Computed values

Within r²SCAN, LaAl2Ge2 (space group P-3m1) is found to have a resistivity times mean free path along worst axis of 71.7 ×10⁻¹⁶ Ω m².
Zn2Ag7Mg2 (space group Imm2, no. 44) was studied in r²SCAN, where its resistivity times mean free path along worst axis equals 14.8 ×10⁻¹⁶ Ω m².